Simulation summary

With PBEsol on r²SCAN geometries, we obtain for Sb on Ni's site in amorphous Ni50Ta50 (mean over sites) (remark: not checked against measurements; a learned potential made the glass; only 2 sites gave a value; sites were chosen for an easy hop of the host's atom) a solute–vacancy binding energy for an adjacent Ni vacancy (positive = attraction) of 0.45 eV.